MS2 run on AgCu₂Br₄ in I4̄ finished: near-Fermi-level density of states (DOS, window half-width ≈ 0.2 eV) = 1.006 states/eV per atom
LDA (VWN) run on Pt₄NiAu in P4/mmm finished: near-Fermi-level density of states (DOS, window half-width ≈ 0.2 eV) = 1.382 states/eV per atom, spin polarization near the Fermi level = -6.20 %, maximum atom-resolved spin moment = 0.463 Bohr magnetons
DFT-r2SCAN run on In5PN2Sb2 in C2/m (remark: doubtful: it relaxed to a cell whose proportions differ from the given one's by over 8%) finished: near-Fermi-level density of states (DOS, window half-width ≈ 0.2 eV) = 0.244 states/eV per atom
r2SCAN+rVV10 run on Sc₂Co₃Ga in R3̄m, -1% uniaxial strain along [1-100] finished: near-Fermi-level density of states (DOS, window half-width ≈ 0.2 eV) = 1.154 states/eV per atom, E(ε) − E(0) = 0.866 meV per atom, uniaxial stress (tension positive) = -1.953 GPa
vdW-DF2 run on PdCoO₂ delafossite, +1.2% biaxial strain in the (0001) plane finished: near-Fermi-level density of states (DOS, window half-width ≈ 0.2 eV) = 0.247 states/eV per atom, average band velocity magnitude at EF = 3.659 10⁵ m/s, E(ε) − E(0) = 3.211 meV per atom, average in-plane stress (tensile positive) = 3.657 GPa
DFT-HSE06 run on MgPdCuGa in F4̄3m finished: near-Fermi-level density of states (DOS, window half-width ≈ 0.2 eV) = 0.243 states/eV per atom, average band velocity magnitude at EF = 13.47 10⁵ m/s
HSE12 run on Ti2SiGe in Cmmm finished: near-Fermi-level density of states (DOS, window half-width ≈ 0.2 eV) = 0.362 states/eV per atom, average band velocity magnitude at EF = 4.642 10⁵ m/s
DFT-HSE06 run on CsCl-type iron monosilicide, +2% biaxial strain in the (001) plane finished: near-Fermi-level density of states (DOS, window half-width ≈ 0.2 eV) = 0.047 states/eV per atom, E(ε) − E(0) = 15.72 meV per atom, average in-plane stress (tensile positive) = 12.14 GPa
SCAN run on MgAgAl₄ in C2/m, +2.4% biaxial strain in the (001) plane finished: near-Fermi-level density of states (DOS, window half-width ≈ 0.2 eV) = 0.351 states/eV per atom
vdW-DF3-opt2 run on TiHfSb in I4/mmm finished: near-Fermi-level density of states (DOS, window half-width ≈ 0.2 eV) = 1.012 states/eV per atom
SOGGA run on ZrTi₂TaN₄ in R3m finished: near-Fermi-level density of states (DOS, window half-width ≈ 0.2 eV) = 0.396 states/eV per atom
DFT-r2SCAN run on Ti₃CuN in P6₃/mmc finished: near-Fermi-level density of states (DOS, window half-width ≈ 0.2 eV) = 0.697 states/eV per atom
DFT-HSE06 run on La₂AuAl₇ in P4mm (remark: doubtful: the average over energy may be far from the value at the Fermi level itself, and can even change the other way) finished: near-Fermi-level density of states (DOS, window half-width ≈ 0.2 eV) = 0.298 states/eV per atom
DFT (LDA) run on CsRb₃K₂As₂ in P3m1, +1% uniaxial strain along [0001] finished: near-Fermi-level density of states (DOS, window half-width ≈ 0.2 eV) = 0.624 states/eV per atom
DFT-PBEsol run on Mg₃Co₂Ga in P4/mmm finished: near-Fermi-level density of states (DOS, window half-width ≈ 0.2 eV) = 1.075 states/eV per atom, spin polarization near the Fermi level = -64.36 %, shear modulus (VRH average) = 35.76 GPa, Young's modulus E in the Hill approximation = 92.26 GPa, elastic stiffness c11 = 101.0 GPa, elastic stiffness c12 = 67.70 GPa
DFT-r2SCAN run on NiAu3 in P4/mmm, -4.5% biaxial strain in the (001) plane finished: near-Fermi-level density of states (DOS, window half-width ≈ 0.2 eV) = 0.598 states/eV per atom, average band velocity magnitude at EF = 5.357 10⁵ m/s, average in-plane stress (tensile positive) = -3.515 GPa
DFT-HSE06 run on Ba₂CuS₃ in Immm finished: near-Fermi-level density of states (DOS, window half-width ≈ 0.2 eV) = 0.093 states/eV per atom
DFT (LDA) run on BaZnSnSi2 in I-4m2, on the lattice of BaZnAlSi2 finished: near-Fermi-level density of states (DOS, window half-width ≈ 0.2 eV) = 0.493 states/eV per atom
DFT-HSE06 run on YAsTe in P4/nmm, at 3 GPa finished: near-Fermi-level density of states (DOS, window half-width ≈ 0.2 eV) = 0.258 states/eV per atom
DFT-HSE06 run on ZnNiCu in Imma finished: near-Fermi-level density of states (DOS, window half-width ≈ 0.2 eV) = 0.300 states/eV per atom
AM05 run on Sc3Ag2Zn in P4/mmm, on the lattice of Sc3Cu2Zn finished: near-Fermi-level density of states (DOS, window half-width ≈ 0.2 eV) = 0.836 states/eV per atom
DFT-r2SCAN run on Cu in Fm-3m finished: near-Fermi-level density of states (DOS, window half-width ≈ 0.2 eV) = 0.285 states/eV per atom, average band velocity magnitude at EF = 11.41 10⁵ m/s, direction-averaged ωp = 9.262 eV, ⟨ρλ⟩ (orientational average) = 6.579 10⁻¹⁶ Ω m²; vs expt.: plasma energy = 8.88 eV (Drude fit to measured dielectric function)
DFT-r2SCAN run on PtNiSi in P3m1, +2.4% uniaxial strain along [1-100] finished: near-Fermi-level density of states (DOS, window half-width ≈ 0.2 eV) = 0.380 states/eV per atom, direction-averaged ωp = 5.374 eV, ⟨ρλ⟩ (orientational average) = 11.40 10⁻¹⁶ Ω m², E(ε) − E(0) = 4.359 meV per atom, uniaxial stress (tension positive) = 4.294 GPa
r2SCAN+D3(BJ)+SOC run on AlB2-type hafnium diboride finished: near-Fermi-level density of states (DOS, window half-width ≈ 0.2 eV) = 0.090 states/eV per atom